Calculated properties

| Formula | Symmetry | Case | Functional | Result |
|---|---|---|---|---|
| Au2 Cu3 In1 Sn6 | R-3 | neutral Au_{Cu} (next to 1 Au, 1 In and 6 Sn), 24-atom host supercell | PBEsol | DOS within ~0.4 eV of E_F 0.375 states/eV per atom |
| PtSSe | Pm | sheet, 2 layers | r2SCAN+D3(BJ) | E_vac − E_VBM 5.57 eV |